Calculated properties

compound, symmetry, theory, result
TlHg2TcCl8, P-1, r2SCAN+rVV10, electron mass within layers 2.0 m_e; electron density of states mass 5.5 m_e; effective density of conduction states at 300 K 3.3e+20 per cm³; distance to the next conduction band of its spin 0.26 eV; hole mass 3.0 m_e; hole mass within layers 2.3 m_e
SnGeSe3, P21/c, r2SCAN+rVV10, electron mass within layers 0.57 m_e; electron density of states mass 0.58 m_e; effective density of conduction states at 300 K 1.1e+19 per cm³; distance to the next conduction band 0.27 eV; hole mass 0.88 m_e; hole mass within layers 0.69 m_e
ThBrCl3, Cmcm, r2SCAN+rVV10, electron mass within layers 2.2 m_e; electron density of states mass 5.0 m_e; effective density of conduction states at 300 K 2.8e+20 per cm³; distance to the next conduction band 0.00 eV; hole mass 4.7 m_e; hole mass within layers 4.2 m_e
FeAs2O, Pmc21, r2SCAN+rVV10, electron mass within layers 0.46 m_e; electron density of states mass 0.50 m_e; effective density of conduction states at 300 K 8.9e+18 per cm³; distance to the next conduction band of its spin 0.28 eV; hole mass 3.6 m_e; hole mass within layers 4.3 m_e
MnBr3 (manganese(III) bromide), P-1, r2SCAN+U+rVV10, electron mass within layers 2.3 m_e; electron density of states mass 6.7 m_e; effective density of conduction states at 300 K 4.4e+20 per cm³; distance to the next conduction band of its spin 2.67 eV; hole mass 4.3 m_e; hole mass within layers 3.6 m_e
Pb4La2O7, P-1, r2SCAN+rVV10, electron mass within layers 0.59 m_e; electron density of states mass 2.8 m_e; effective density of conduction states at 300 K 1.2e+20 per cm³; distance to the next conduction band 0.02 eV; hole mass 2.1 m_e; hole mass within layers 2.1 m_e
Bi2S2ICl, Pmm2, r2SCAN+rVV10, electron mass within layers 0.18 m_e; electron density of states mass 0.71 m_e; effective density of conduction states at 300 K 1.5e+19 per cm³; distance to the next conduction band 0.00 eV; hole mass 0.71 m_e; hole mass within layers 0.65 m_e
Sm(HSeO3)(SeO3)·2H2O, P212121, r2SCAN+rVV10, electron mass within layers 2.5 m_e; electron density of states mass 7.1 m_e; effective density of conduction states at 300 K 4.8e+20 per cm³; distance to the next conduction band 0.00 eV; hole mass 9.7 m_e; hole mass within layers 7.8 m_e
Ag(NH3)Br, P21/m, r2SCAN+rVV10, electron mass within layers 0.46 m_e; electron density of states mass 0.43 m_e; effective density of conduction states at 300 K 7e+18 per cm³; distance to the next conduction band 2.04 eV; hole mass 2.0 m_e; hole mass within layers 2.2 m_e
TeSeO4, Pmmn, r2SCAN+rVV10, electron mass within layers 1.9 m_e; electron density of states mass 2.1 m_e; effective density of conduction states at 300 K 7.5e+19 per cm³; distance to the next conduction band 0.14 eV; hole mass 1.1 m_e; hole mass within layers 1.3 m_e
SiP (silicon monophosphide), C2/m, r2SCAN+rVV10, electron mass within layers 0.39 m_e; electron density of states mass 1.3 m_e; effective density of conduction states at 300 K 3.8e+19 per cm³; distance to the next conduction band 0.03 eV; hole mass 0.76 m_e; hole mass within layers 1.2 m_e
YInBr4, C2/m, r2SCAN+rVV10, electron mass within layers 0.85 m_e; electron density of states mass 2.3 m_e; effective density of conduction states at 300 K 8.6e+19 per cm³; distance to the next conduction band 1.02 eV; hole mass 1.1 m_e; hole mass within layers 0.71 m_e
PbCdCl4, C2/m, r2SCAN+rVV10, electron mass within layers 0.55 m_e; electron density of states mass 1.1 m_e; effective density of conduction states at 300 K 3e+19 per cm³; distance to the next conduction band 0.16 eV; hole mass 2.0 m_e; hole mass within layers 1.6 m_e
GeAsS, Pnna, r2SCAN+rVV10, electron mass within layers 0.53 m_e; electron density of states mass 1.3 m_e; effective density of conduction states at 300 K 3.8e+19 per cm³; distance to the next conduction band 0.00 eV; hole mass 1.2 m_e; hole mass within layers 1.3 m_e
AsO2, P21/m, r2SCAN+rVV10, electron mass within layers 0.59 m_e; electron density of states mass 2.9 m_e; effective density of conduction states at 300 K 1.2e+20 per cm³; distance to the next conduction band 0.00 eV; hole mass 0.89 m_e; hole mass within layers 0.68 m_e
Bi3SbSe6, P21/m, r2SCAN+rVV10, electron mass within layers 0.21 m_e; electron density of states mass 0.52 m_e; effective density of conduction states at 300 K 9.3e+18 per cm³; distance to the next conduction band 0.28 eV; hole mass 1.1 m_e; hole mass within layers 1.2 m_e
ZnSb4(NH3)6S7, P-1, r2SCAN+rVV10, electron mass within layers 0.55 m_e; electron density of states mass 1.3 m_e; effective density of conduction states at 300 K 3.6e+19 per cm³; distance to the next conduction band 0.10 eV; hole mass 6.0 m_e; hole mass within layers 4.8 m_e
C6H2CdN2O4, P21/c, r2SCAN+rVV10, electron mass within layers 5.2 m_e; electron density of states mass 7.8 m_e; effective density of conduction states at 300 K 5.5e+20 per cm³; distance to the next conduction band 0.00 eV; hole mass 11 m_e; hole mass within layers 10 m_e
C18H10N4O4Zn, P-1, r2SCAN+rVV10, electron mass within layers 3.5 m_e; electron density of states mass 6.1 m_e; effective density of conduction states at 300 K 3.8e+20 per cm³; distance to the next conduction band 0.05 eV; hole density of states mass 12 m_e; effective density of valence states at 300 K 1.1e+21 per cm³
SbPO4 (antimony orthophosphate), P21/m, r2SCAN+rVV10, electron mass within layers 3.3 m_e; electron density of states mass 3.3 m_e; effective density of conduction states at 300 K 1.5e+20 per cm³; distance to the next conduction band 0.03 eV; hole mass 0.99 m_e; hole mass within layers 1.1 m_e
IrInH6, C2, r2SCAN+rVV10, electron mass within layers 0.73 m_e; electron density of states mass 1.4 m_e; effective density of conduction states at 300 K 4.4e+19 per cm³; distance to the next conduction band 0.86 eV; hole mass 0.57 m_e; hole mass within layers 0.43 m_e
Zn(HSeO3)2·2H2O, P21/c, r2SCAN+rVV10, electron mass within layers 1.8 m_e; electron density of states mass 2.6 m_e; effective density of conduction states at 300 K 1.1e+20 per cm³; distance to the next conduction band 0.26 eV; hole mass 8.8 m_e; hole mass within layers 8.0 m_e
Cs8CmO6, P-1, r2SCAN+rVV10, electron mass within layers 7.2 m_e; electron density of states mass 4.2 m_e; effective density of conduction states at 300 K 2.2e+20 per cm³; distance to the next conduction band of its spin 0.35 eV; distance to the conduction bottom of the other spin 0.45 eV; hole mass 31 m_e
ZnIn2Cl8, C2/m, r2SCAN+rVV10, electron mass within layers 0.46 m_e; electron density of states mass 0.47 m_e; effective density of conduction states at 300 K 8e+18 per cm³; distance to the next conduction band 0.84 eV; hole mass 3.6 m_e; hole mass within layers 5.0 m_e
HAsTeO5, P21/c, r2SCAN+rVV10, electron mass within layers 0.82 m_e; electron density of states mass 1.1 m_e; effective density of conduction states at 300 K 3e+19 per cm³; distance to the next conduction band 0.07 eV; hole mass 2.6 m_e; hole mass within layers 1.9 m_e
HgAu2Se2, C2/m, r2SCAN+rVV10, electron mass within layers 0.36 m_e; electron density of states mass 1.4 m_e; effective density of conduction states at 300 K 4e+19 per cm³; distance to the next conduction band 0.30 eV; hole mass 0.42 m_e; hole mass within layers 0.44 m_e
TlFe2PdCl8, C2/m, r2SCAN+U+rVV10, electron mass within layers 5.8 m_e; electron density of states mass 12 m_e; effective density of conduction states at 300 K 1.1e+21 per cm³; distance to the next conduction band of its spin 0.00 eV; hole mass 2.3 m_e; hole mass within layers 1.8 m_e
C8H8CuN4NaO2Se4, P21/c, r2SCAN+rVV10, electron mass within layers 18 m_e; electron density of states mass 10 m_e; effective density of conduction states at 300 K 8.4e+20 per cm³; distance to the next conduction band 0.00 eV; hole mass 1.7 m_e; hole mass within layers 1.9 m_e
MgCd5Cl12, C2/m, r2SCAN+rVV10, electron mass within layers 0.38 m_e; electron density of states mass 0.40 m_e; effective density of conduction states at 300 K 6.3e+18 per cm³; distance to the next conduction band 0.77 eV; hole mass 7.5 m_e; hole mass within layers 8.4 m_e
YCrCl6, C2, r2SCAN+U+rVV10, electron mass within layers 6.8 m_e; electron density of states mass 4.7 m_e; effective density of conduction states at 300 K 2.5e+20 per cm³; distance to the next conduction band of its spin 0.05 eV; distance to the conduction bottom of the other spin 1.15 eV; hole mass 3.6 m_e
MgV6O5F19, P1, r2SCAN+U+rVV10, electron mass within layers 9.8 m_e; electron density of states mass 12 m_e; effective density of conduction states at 300 K 1e+21 per cm³; distance to the next conduction band of its spin 0.01 eV; hole mass 12 m_e; hole mass within layers 7.8 m_e
Co5CrO12, P-1, r2SCAN+U+rVV10, electron mass within layers 12 m_e; electron density of states mass 18 m_e; effective density of conduction states at 300 K 1.8e+21 per cm³; distance to the next conduction band of its spin 0.24 eV; hole mass 3.6 m_e; hole mass within layers 2.4 m_e